TiNiSi2 (space group P4/nmm) | PET-OMat-S (machine-learned potential) | elastic modulus C44 115.6 GPa | polycrystalline Poisson's ratio ν (Hill average) 0.221 | polycrystalline longitudinal elastic wave velocity vl 7.182 km s⁻¹ | polycrystalline transverse sound velocity 4.301 km s⁻¹ | Debye temperature from elastic constants 597.1 K
TiNb2C (space group P6_3/mmc) | SevenNet-0 (machine-learned potential) | elastic modulus C44 23.82 GPa | polycrystalline Poisson's ratio ν (Hill average) 0.393 | polycrystalline longitudinal elastic wave velocity vl 5.805 km s⁻¹ | polycrystalline transverse sound velocity 2.440 km s⁻¹ | Debye temperature from elastic constants 332.9 K
K2NaBi (space group P63/mmc) | DFT (PBEsol) | elastic modulus C44 7.29 GPa | polycrystalline Poisson's ratio ν (Hill average) 0.232 | polycrystalline longitudinal elastic wave velocity vl 2.774 km s⁻¹ | polycrystalline transverse sound velocity 1.639 km s⁻¹ | Debye temperature from elastic constants 159.7 K
Hf2NiSi2 (space group P4/mbm) | PET-OMat-S (machine-learned potential) | elastic modulus C44 123.2 GPa | polycrystalline Poisson's ratio ν (Hill average) 0.266 | polycrystalline longitudinal elastic wave velocity vl 5.222 km s⁻¹ | polycrystalline transverse sound velocity 2.947 km s⁻¹ | Debye temperature from elastic constants 389.1 K
Ti2Se3 (space group R-3c) | MACE-MPA-0 (machine-learned potential) | elastic modulus C44 42.00 GPa | polycrystalline Poisson's ratio ν (Hill average) 0.297 | polycrystalline longitudinal elastic wave velocity vl 4.629 km s⁻¹ | polycrystalline transverse sound velocity 2.488 km s⁻¹ | Debye temperature from elastic constants 300.1 K
Sc4NiCu2Ga (space group R-3m) | PET-OMat-S (machine-learned potential) | elastic modulus C44 36.42 GPa | polycrystalline Poisson's ratio ν (Hill average) 0.309 | polycrystalline longitudinal elastic wave velocity vl 5.196 km s⁻¹ | polycrystalline transverse sound velocity 2.732 km s⁻¹ | Debye temperature from elastic constants 351.9 K
LaYO3 (space group P-6m2) | DFT (PBEsol) | elastic modulus C44 29.70 GPa | polycrystalline Poisson's ratio ν (Hill average) 0.343 | polycrystalline longitudinal elastic wave velocity vl 5.879 km s⁻¹ | polycrystalline transverse sound velocity 2.874 km s⁻¹ | Debye temperature from elastic constants 352.8 K
Cs2YbBr4 (space group I4/mmm) | PET-OMat-S (machine-learned potential) | elastic modulus C44 2.80 GPa | ω_max(Γ) of the simulation cell 166.9 cm⁻¹ | polycrystalline Poisson's ratio ν (Hill average) 0.369 | polycrystalline longitudinal elastic wave velocity vl 2.054 km s⁻¹ | polycrystalline transverse sound velocity 0.936 km s⁻¹ | Debye temperature from elastic constants 91.07 K
Cs2Ca2PAs (space group P4mm) | SevenNet-l3i5 (machine-learned potential) | elastic modulus C44 5.63 GPa | polycrystalline Poisson's ratio ν (Hill average) 0.277
Cs2PdTeO6 (space group P-3m1) | SevenNet-0 (machine-learned potential) | elastic modulus C44 3.35 GPa | polycrystalline Poisson's ratio ν (Hill average) 0.334
LaYMg2Cd4 (space group P4/mmm) | SevenNet-0 (machine-learned potential) | elastic modulus C44 15.88 GPa | ω_max(Γ) of the simulation cell 165.3 cm⁻¹ | ΔH_mix relative to LaYCd6 (P4/mmm) and LaYMg6 (P4/mmm) -91.11 meV/atom | polycrystalline Poisson's ratio ν (Hill average) 0.386 | polycrystalline longitudinal elastic wave velocity vl 3.318 km s⁻¹ | polycrystalline transverse sound velocity 1.430 km s⁻¹
Ba5Ca (space group P-62m) | PET-OMAD-S (machine-learned potential) | elastic modulus C44 4.98 GPa | polycrystalline Poisson's ratio ν (Hill average) 0.255 | polycrystalline longitudinal elastic wave velocity vl 1.972 km s⁻¹ | polycrystalline transverse sound velocity 1.130 km s⁻¹ | Debye temperature from elastic constants 98.35 K
Y3PBi2 (space group P-3m1) | PET-OMAD-S (machine-learned potential) | elastic modulus C44 55.95 GPa | polycrystalline Poisson's ratio ν (Hill average) 0.268 | polycrystalline longitudinal elastic wave velocity vl 4.012 km s⁻¹ | polycrystalline transverse sound velocity 2.261 km s⁻¹ | Debye temperature from elastic constants 248.9 K
BaZrNb2O8 (space group P-3m1) | MACE-MPA-0 (machine-learned potential) | elastic modulus C44 16.56 GPa | polycrystalline Poisson's ratio ν (Hill average) 0.366 | polycrystalline longitudinal elastic wave velocity vl 4.746 km s⁻¹ | polycrystalline transverse sound velocity 2.184 km s⁻¹ | Debye temperature from elastic constants 274.5 K
V3Mn2Fe (space group P4/mmm) | PET-OMat-S (machine-learned potential) | elastic modulus C44 87.60 GPa | polycrystalline Poisson's ratio ν (Hill average) 0.292 | polycrystalline longitudinal elastic wave velocity vl 6.876 km s⁻¹ | polycrystalline transverse sound velocity 3.725 km s⁻¹ | Debye temperature from elastic constants 543.1 K
MgPtPdAl (space group F-43m) | DFT (PBEsol) | elastic modulus C44 81.74 GPa | polycrystalline Poisson's ratio ν (Hill average) 0.395
CaNi2In2 (space group I4/mmm) | SevenNet-l3i5 (machine-learned potential) | elastic modulus C44 17.74 GPa | polycrystalline Poisson's ratio ν (Hill average) 0.395 | polycrystalline longitudinal elastic wave velocity vl 4.018 km s⁻¹ | polycrystalline transverse sound velocity 1.673 km s⁻¹ | Debye temperature from elastic constants 206.5 K
TaNbW4Mo2 (space group P-4m2) | SevenNet-l3i5 (machine-learned potential) | elastic modulus C44 59.82 GPa | polycrystalline Poisson's ratio ν (Hill average) 0.398
InAl3P3Sb (space group R3m) | PET-OMAD-S (machine-learned potential) | elastic modulus C44 28.56 GPa | polycrystalline Poisson's ratio ν (Hill average) 0.299 | empirical-model Hv 4.771 GPa | polycrystalline longitudinal elastic wave velocity vl 5.526 km s⁻¹ | polycrystalline transverse sound velocity 2.959 km s⁻¹ | Debye temperature from elastic constants 343.0 K
CsCuF3 (space group I4/mcm) | PET-MAD-S 1.6 (machine-learned potential) | elastic modulus C44 28.82 GPa | polycrystalline Poisson's ratio ν (Hill average) 0.276 | polycrystalline longitudinal elastic wave velocity vl 3.609 km s⁻¹ | polycrystalline transverse sound velocity 2.008 km s⁻¹ | Debye temperature from elastic constants 262.6 K
Cs2AgAuTe2 (space group P-6m2) | PET-MAD-S 1.6 (machine-learned potential) | elastic modulus C44 12.45 GPa | polycrystalline Poisson's ratio ν (Hill average) 0.268 | polycrystalline longitudinal elastic wave velocity vl 2.678 km s⁻¹ | polycrystalline transverse sound velocity 1.507 km s⁻¹ | Debye temperature from elastic constants 149.6 K
NiAlS2 (space group I-42d) | PET-OMat-S (machine-learned potential) | elastic modulus C44 23.85 GPa | polycrystalline Poisson's ratio ν (Hill average) 0.400
Nb4AuSiC2 (space group P-6m2) | MACE-MPA-0 (machine-learned potential) | elastic modulus C44 88.12 GPa | polycrystalline Poisson's ratio ν (Hill average) 0.324 | polycrystalline longitudinal elastic wave velocity vl 5.549 km s⁻¹ | polycrystalline transverse sound velocity 2.833 km s⁻¹ | Debye temperature from elastic constants 386.9 K
Cs2SnF6 (space group Fm-3m) | vdW-DF3-opt1 | elastic modulus C44 7.24 GPa | polycrystalline Poisson's ratio ν (Hill average) 0.338
CaZrO3 (space group R3c) | rigid-ion Morse (force field) | elastic modulus C44 111.9 GPa | polycrystalline Poisson's ratio ν (Hill average) 0.295 | polycrystalline longitudinal elastic wave velocity vl 8.202 km s⁻¹ | polycrystalline transverse sound velocity 4.424 km s⁻¹ | Debye temperature from elastic constants 620.7 K
CoNiCu3 (space group R3m) | EAM (force field) | elastic modulus C44 53.40 GPa | polycrystalline Poisson's ratio ν (Hill average) 0.297 | polycrystalline longitudinal elastic wave velocity vl 4.956 km s⁻¹ | polycrystalline transverse sound velocity 2.664 km s⁻¹ | Debye temperature from elastic constants 392.5 K
VMn5Ga4 (space group P4/mmm) | PET-OMat-S (machine-learned potential) | elastic modulus C44 69.86 GPa | polycrystalline Poisson's ratio ν (Hill average) 0.274 | polycrystalline longitudinal elastic wave velocity vl 4.687 km s⁻¹ | polycrystalline transverse sound velocity 2.614 km s⁻¹ | Debye temperature from elastic constants 367.0 K
Sr4CaO5 (space group I4/m) | MACE-MPA-0+D3(BJ) (machine-learned potential) | elastic modulus C44 57.73 GPa | polycrystalline Poisson's ratio ν (Hill average) 0.223 | polycrystalline longitudinal elastic wave velocity vl 6.114 km s⁻¹ | polycrystalline transverse sound velocity 3.650 km s⁻¹ | Debye temperature from elastic constants 473.1 K
ZrMo2N3 (space group P6_3/mcm) | PET-OMat-S (machine-learned potential) | elastic modulus C44 208.5 GPa | polycrystalline Poisson's ratio ν (Hill average) 0.271
tetragonal SnTiO3 (space group P4mm) | DFT (PBEsol) | elastic modulus C44 29.25 GPa | polycrystalline Poisson's ratio ν (Hill average) 0.282 | polycrystalline longitudinal elastic wave velocity vl 4.809 km s⁻¹ | polycrystalline transverse sound velocity 2.650 km s⁻¹ | Debye temperature from elastic constants 374.7 K
Sr4NiO6 (space group R-3c) | MACE-MPA-0 (machine-learned potential) | elastic modulus C44 31.66 GPa | polycrystalline Poisson's ratio ν (Hill average) 0.300
Mn3Fe3Ni4 (space group P4/mmm) | MEAM (force field) | elastic modulus C44 72.35 GPa | polycrystalline Poisson's ratio ν (Hill average) 0.337 | polycrystalline longitudinal elastic wave velocity vl 5.540 km s⁻¹ | polycrystalline transverse sound velocity 2.748 km s⁻¹ | Debye temperature from elastic constants 404.5 K